According to rev-vdW-DF2, the reaction CH4* → CH3* + H* on Si-terminated tetragonal MoSi2(112) precovered with 6.5 CH3 per nm² (1.24 nm² cell) (remark: this method missed its lab check on clean surfaces' barriers; the layer has a lower arrangement that the search missed; the surface itself rearranges; may include a further rebuilding of the surface) has an energy of the transition state relative to the gas-phase reactant of 1.92 eV and an energy of the transition state less that on the clean surface, both relative to the gas of 0.62 eV.

At the HSE06 ΔSCF on r²SCAN+rVV10 geometries level, a C atom (in C9H21O3Ti; bonded to H, O and 2 C; one of 3 alike) of the adsorbed product of the step O-H* + Ti(OiPr)4 → O-Ti(OiPr)3* + iPrOH on chlorine-passivated α-Al2O3(0001), 5.1 terminal Cl + 5.1 bridging OH per nm² (adsorbed at an areal density of 0.73/nm²) (remark: not checked against measurements; the product may have lower forms) shows a core-level C 1s binding-energy shift (relative to C bonded to H, O and 2 C in gaseous Ti(OiPr)4) of 1.38 eV.